| Crystal | Symmetry | System | Method | Result |
|---|---|---|---|---|
| lanthanum indium germanide (La$_{2}$InGe) | Amm2 | - | GGA-PBEsol | density of states N(E) averaged over approximately E$_{F}$ ± 0.2 eV 1.028 states/eV per atom; mean Fermi speed 2.240 10⁵ m/s |
| intermetallic Sc$_{3}$Cu$_{2}$Al(101) surface | P4/mmm | 12.3 Å thick film | HSE06 hybrid DFT | density of states N(E) averaged over approximately E$_{F}$ ± 0.2 eV 0.465 states/eV per atom |